Calculated properties

Formula & Case & Method & Remark & Conduction band minimum below the vacuum level [eV] \\
\hline
mercuric iodide & 2D sheet & LDA & - & 4.31 \\
WMoSe4 & sheet, +1% biaxial strain in its plane & LDA & - & 3.93 \\
nickel bromide & 2D sheet, uniaxially strained in-plane by +1%, normal to a shortest lattice vector & PBEsol & - & 5.19 \\
Hf2N2FBr & sheet & HSE06@PBE & doubtful & 3.53 \\